Calculated properties

With HSE06 hybrid DFT, we obtain for a vacancy of B next to interstitial H in BN (F-43m) (charge 0, spin 1, about C3v symmetry, nucleus: B with 4 N at 1.56 Å, 2.89 Å from the atom with the most spin, mean of 3 alike) (remark: in a test radical the isotropic part was over 25% off the all-electron value) a ¹¹B isotropic HFCC of -1.15 MHz and a b(¹¹B) (A∥ = a + 2b) of 0.37 MHz.